## TaAs2 (tantalum diarsenide) (space group C2/m, No. 12), +1.5% uniaxial strain along [010]
PET-OMAD-S (machine-learned potential) results
energy relative to the unstrained cell: 1.666 meV/atom
uniaxial stress, positive in tension: 2.112 GPa

## rock-salt rubidium fluoride (space group Fm-3m, No. 225), +1% uniaxial strain along [001]
PET-OMAD-S+D3(BJ) (machine-learned potential) results
energy relative to the unstrained cell: 0.428 meV/atom
uniaxial stress, positive in tension: 0.632 GPa

## GaIn7Se5Te3 (space group P3m1, No. 156), -1.5% biaxial strain in the (0001) plane
MACE-MPA-0+D3(BJ) (machine-learned potential) results
energy relative to the unstrained cell: 3.046 meV/atom
mean in-plane stress, positive in tension: -1.067 GPa

## YLu2Sc3Pd6 (space group Immm), +1% uniaxial strain along [001]
PET-OMat-S (machine-learned potential) results
energy relative to the unstrained cell: 0.509 meV/atom
uniaxial stress, positive in tension: 0.828 GPa

## Pb4Sn2S3Se3 (space group Cm), -0.5% biaxial strain in the (100) plane
optB88-vdW results
energy relative to the unstrained cell: 0.251 meV/atom
mean in-plane stress, positive in tension: -0.255 GPa

## LaYSn2Sb2O12 (space group P31m), +2.25% biaxial strain in the (0001) plane, other dimensions held
DFT-r2SCAN results
energy relative to the unstrained cell: 15.47 meV/atom
mean in-plane stress, positive in tension: 7.987 GPa

## antiperovskite Ba3SnO (space group Pm-3m), +3% uniaxial strain along [001], other dimensions held
DFT-r2SCAN results
energy relative to the unstrained cell: 5.454 meV/atom
uniaxial stress, positive in tension: 1.950 GPa

## zirconium platinum sulfide ZrPt2S6 (space group C2/m, No. 12), -1.5% uniaxial strain along [010]
PET-OMAD-S+D3(BJ) (machine-learned potential) results
remark: doubtful: it relaxed to a cell whose proportions differ from the given one's by over 8%
energy relative to the unstrained cell: 1.796 meV/atom
uniaxial stress, positive in tension: -2.130 GPa

## As4CdCuGe2 (space group I-4, No. 82), +1.2% biaxial strain in the (001) plane
DFT-r2SCAN results
energy relative to the unstrained cell: 1.486 meV/atom
mean in-plane stress, positive in tension: 0.800 GPa

## cesium lithium yttrium iodide Cs2LiYI6 (space group Fm-3m, No. 225), +1% uniaxial strain along [110]
MACE-MPA-0 (machine-learned potential) results
energy relative to the unstrained cell: 0.186 meV/atom
uniaxial stress, positive in tension: 0.132 GPa

## Eu2PBr (space group R-3m), +2% uniaxial strain along [11-20]
SevenNet-0 (machine-learned potential) results
energy relative to the unstrained cell: 1.691 meV/atom
uniaxial stress, positive in tension: 0.915 GPa

## CdPb3SeTe3 (space group Cm, No. 8), +3% biaxial strain in the (001) plane
PET-OMat-S (machine-learned potential) results
energy relative to the unstrained cell: 12.62 meV/atom
mean in-plane stress, positive in tension: 0.782 GPa

## palladium telluride PdTe5 (space group C2/m, No. 12), -2% biaxial strain in the (001) plane
PET-OMat-S (machine-learned potential) results
energy relative to the unstrained cell: 3.219 meV/atom
mean in-plane stress, positive in tension: -0.865 GPa

## lanthanum tin lead oxide La4SnPbO10 (space group P2/m, No. 10), +4.5% uniaxial strain along [010]
PET-OMat-S (machine-learned potential) results
energy relative to the unstrained cell: 17.34 meV/atom
uniaxial stress, positive in tension: 8.732 GPa

## Pt2S2Se4Ti (space group Cm, No. 8), +4.5% shear strain between [100] and [010]
r2SCAN+D3(BJ) results
energy relative to the unstrained cell: 6.022 meV/atom
shear stress: 2.042 GPa

## CaEuFe4Si4 (space group Cmmm), -2% biaxial strain in the (010) plane
DFT-HSE06 results
remark: doubtful
energy relative to the unstrained cell: 6.615 meV/atom
mean in-plane stress, positive in tension: -3.145 GPa

## Zr2IrRu3 intermetallic (space group R-3m, No. 166), +1.5% biaxial strain in the (0001) plane, other dimensions held
DFT-r2SCAN results
energy relative to the unstrained cell: 12.13 meV/atom
mean in-plane stress, positive in tension: 7.725 GPa

## beta-arsenic(III) telluride, +2.25% biaxial strain in the (0001) plane
vdW-DF-C09 results
energy relative to the unstrained cell: 7.404 meV/atom
mean in-plane stress, positive in tension: 1.786 GPa

## Ge3Si10Sn (space group R3m, No. 160), +1% biaxial strain in the (0001) plane
PET-OMat-S (machine-learned potential) results
energy relative to the unstrained cell: 2.240 meV/atom
mean in-plane stress, positive in tension: 1.617 GPa

## gold copper oxide AuCuO (space group P21/m, No. 11), +0.5% biaxial strain in the (100) plane
DFT-r2SCAN results
energy relative to the unstrained cell: 0.054 meV/atom
mean in-plane stress, positive in tension: 0.233 GPa

## CSi3Sn4 (space group Amm2, No. 38), +0.5% biaxial strain in the (001) plane
GFN1-xTB (tight binding) results
energy relative to the unstrained cell: 0.224 meV/atom
mean in-plane stress, positive in tension: 0.344 GPa

## Nb4VRh5 intermetallic (space group P4/mmm, No. 123), +1.5% biaxial strain in the (001) plane, other dimensions held
PET-OMat-S (machine-learned potential) results
energy relative to the unstrained cell: 9.069 meV/atom
mean in-plane stress, positive in tension: 6.042 GPa

## NbPt3 intermetallic (space group Pm-3m, No. 221), +1.5% uniaxial strain along [001], other dimensions held
MACE-MPA-0 (machine-learned potential) results
energy relative to the unstrained cell: 3.393 meV/atom
uniaxial stress, positive in tension: 4.407 GPa

## La2Au6Al (space group P-3m1), +1.6% uniaxial strain along [0001], other dimensions held
DFT-HSE06 results
remark: doubtful
energy relative to the unstrained cell: 2.399 meV/atom